Simulation summary

crystal & symmetry & functional & hole mass (in the ab plane) [m_e] & hole mass (along c) [m_e] \\
\hline
Cu₂MoTe₄ & I4̄2m, no. 121 & r2SCAN+rVV10 & 0.50 & 1.5 \\